Simulation summary

C4HClN2S2 [P21/c], at 1 GPa / r2SCAN+D3(BJ) / softest optical mode frequency at q = 0 (negative if unstable): 35.74 cm⁻¹
TiNbMoAl2 [P-1], -1% uniaxial strain along [001] / PET-OMAD-S (machine-learned potential) / average volume per atom: 15.8 Å³ per atom
AuIn2BiSe2 [I-4m2] / r2SCAN+SOC / average volume per atom: 31.0 Å³ per atom
coesite (SiO2), under biaxial strain of +2% in the (100) plane / mBJ / orientationally averaged effective hole mass (harmonic average): 3.889 m0
Hg3ZnSe2Te2 [Pmm2, no. 25] / MS-B86bl (remark: doubtful: it includes the strain energy of another functional's geometry) / formation enthalpy: -0.26 eV atom⁻¹
CuC2N3 [Cmcm], +1% uniaxial strain along [001] / HSE06+D3 / calculated min. direct gap: 4.115 eV
WTe3 [Cmcm, no. 63] / r2SCAN+rVV10 / maximum first-shell bond length around tungsten: 2.868 angstrom
Fe2Rh5Pd [I4/mmm, no. 139] / BEEF-vdW / magnetic moment: 0.00 μ_B/atom
CsMg3CdP3 [Pmm2, no. 25] / EV93 / average high-frequency dielectric constant: 6.498 / directionally averaged long-wavelength refractive index: 2.549
TaCr7 [I4/mmm, no. 139], at 6 GPa / DFT-PBEsol / calculated bandgap: 0.00 eV
GaGe [F-43m, no. 216], using the SnGe cell parameters / DFT-r2SCAN / mean nearest-neighbour distance: 2.653 angstrom / average distance from the Ga site to its 4 nearest neighbors: 2.653 angstrom
SnPb7Se4Te4 [Pm, no. 6], under biaxial strain of -0.8% in the (010) plane / rev-vdW-DF2 (remark: doubtful: the gap is so narrow that the bands may be inverted) / electron band mass: 0.13 m0
BaSrLaFeO6 [F-43m, no. 216] / DFT-HSE06 (remark: not the ground state) / calculated bandgap: 2.12 eV
C10H6S2 [P-1, no. 2] / SCC-DFTB+LJ (tight binding) (remark: doubtful) / electron band mass: 7.26 m0
V4Cu [Fmmm, no. 69], at 12 GPa / HISS / average volume per atom: 12.0 Å³ per atom
Hf2InP [P63/mmc, no. 194] / DFT-r2SCAN / DOS near EF (about ±0.2 eV): 0.281 states/eV per atom